DFT results

- NaBrF2 (P63/mmc), at 8 GPa: PET-OMAD-S (machine-learned potential) (remark: without LO-TO splitting) highest-frequency Γ mode without LO–TO splitting 568 cm^-1